First-principles data

Q: What does PBE give for BaCaV2O6 in P4/mmm, no. 123 (remark: doubtful)?
A: The highest spin magnetic moment among all atomic sites is 0.354 μB.